Calculated properties

YZr4N5 (R-3m) by r2SCAN meta-GGA -> energy of formation -1.9 eV per atom
cadmium pyrotantalate (Fd3̄m, #227) by HSE06 hybrid DFT -> calculated band gap 3.6 eV [measured: band gap = 3.35 eV]